DFT results

crystal  system  theory  remark  result
parallel bilayer of boron phosphide on WS2 midway between AbA Bc and AbA Ca stacking  stacking sequence read from the bottom up, capital letters denote anions, lattice-matched by strain  HSE06-D3(BJ) on r2SCAN+rVV10 geometries  not checked against measurements; sensitive to the layer spacing, which this method didn't relax  energy relative to AbA Bc stacking 35.61 meV per unit cell
parallel bilayer of boron phosphide on MoS2 midway between AbA Bc and AbA Ca stacking  stacking sequence read from the bottom up, capital letters denote anions, lattice-matched by strain  rev-vdW-DF2  not checked against measurements; sensitive to the choice of valence shells  energy relative to AbA Bc stacking 26.96 meV per unit cell; perpendicular distance between facing atomic planes of neighbouring layers 3.435 Å